First-principles data

* CrSCl, sheet, bilayer, parallel stacking, Cl over Cr: HISS (remark: doubtful) ionization potential 8.50 eV
* SnAt2, sheet: rVV10 ionization potential 5.63 eV
* CdBr2, sheet, parallel bilayer, Br-on-Br stacking: r2SCAN+D3(BJ) ionization potential 7.58 eV
* PbAt2, sheet, bilayer, parallel stacking, At over Pb: rev-vdW-DF2 ionization potential 5.94 eV
* Po3Bi2, sheet, two layers, turned 180°, Po over a deeper Po: HSEsol ionization potential 4.96 eV
* Sc2Se3, sheet: HSE06+D3 ionization potential 6.98 eV
* VSe2H, sheet, two layers, turned 180°, Se over Se: rVV10 ionization potential 5.74 eV
* NbS2H, sheet, bilayer, 180° twist, S on top of Nb: r2SCAN+D3(BJ) ionization potential 6.53 eV
* Te2Se, sheet: HSE12s (remark: doubtful) ionization potential 5.90 eV
* MgSnSi2O6, sheet: r2SCAN+D3(BJ) (remark: doubtful) ionization potential 4.77 eV
* Sb2SSe2, sheet, two layers, turned 180°, Se over S: LDA ionization potential 5.29 eV
* Sb2S2Te, sheet, parallel bilayer, S-on-S stacking: GGA-PBEsol ionization potential 5.67 eV
* CaMgSbI, sheet, bilayer, one layer rotated by 180°, I directly above I: rVV10 ionization potential 5.25 eV
* SiP, sheet, two layers, turned 180°, P over a hollow: vdW-DF3-opt2 ionization potential 5.56 eV
* CaTlSCl, sheet: LDA (remark: doubtful) ionization potential 7.18 eV
* Te2As2S, sheet, bilayer, 180° twist, Te on top of S: sX-LDA ionization potential 5.23 eV
* BSe, sheet: mBEEF ionization potential 6.14 eV
* WSTe, sheet, bilayer, parallel stacking, S over W: HSE06@PBE (remark: doubtful) ionization potential 3.34 eV
* In2SeS, sheet, bilayer, parallel stacking, S over In: r2SCAN+D3(BJ) (remark: doubtful) ionization potential 5.96 eV
* SiS2, sheet, two layers, parallel, S over a deeper S: rVV10 ionization potential 6.62 eV
* LuOBr, sheet: r2SCAN+D3(BJ) ionization potential 7.44 eV
* SrH2S2, sheet: r2SCAN+D3(BJ) ionization potential 5.52 eV
* ZrSeHI, sheet, bilayer, parallel stacking, Se over Zr: HSEsol (remark: doubtful) ionization potential 3.33 eV